{"formula": "Mg2NbN3", "sg": "C2/c", "xc": "r²SCAN", "volume [Å³/atom]": 10}
{"formula": "(112) Sc4ZrN5 surface", "sg": "I4/mmm", "xc": "r²SCAN", "work function [eV]": 2.3}
{"formula": "Sc2NiGe", "sg": "P21/m", "xc": "PBEsol", "shear modulus [GPa]": 54, "Young's modulus [GPa]": 137}
{"formula": "Na3Ag3Ga8", "sg": "Immm", "xc": "r²SCAN", "spread of the superconducting gap over the Fermi surface in r2SCAN [%]": 33, "coherence length without defects in r2SCAN [nm]": 669, "London penetration depth without defects in r2SCAN [nm]": 54, "product of λ and the phonons' mean square energy in r2SCAN [meV²]": 98, "logarithmic mean energy of the phonons that couple in r2SCAN [meV]": 10.9}